Calculated properties

When CrAu3 (space group Pm-3m) is calculated with DFT (r2SCAN) (remark: doubtful), the largest spin moment on one atom is 4.077 μB.

We ran DFT (LDA) on Al2Te3 (space group Imm2) and found that its volume is 30.2 Å³ per atom.

We ran PBEsol+SOC on Hf2Mn3Fe (space group R-3m) and found that its calculated band gap is 0.00 eV.

When HgTl2SnI4 (space group C2/m) is calculated with BLYP (remark: doubtful: it relaxed to a cell whose proportions differ from the given one's by over 8%), the electron effective mass is 0.48 electron masses.